Within rev-vdW-DF2, Au2HgSiS2Se2 in C2, No. 5 is found to have an E_form of -0.21 eV per atom.
Within PBEsol, BiGaS3 in P21/m is found to have an E_form of -0.51 eV per atom.